First-principles data

BeGeAs2 in R3m, Si substituting for Ge, 1 in 7 by PBEsol → substitution energy -0.1 eV
monoclinic Ge1 O8 Si1 Zr2 in Pm, no. 6 by SevenNet-l3i5+D3(BJ) (machine-learned potential) → energy of formation -2.7 eV/atom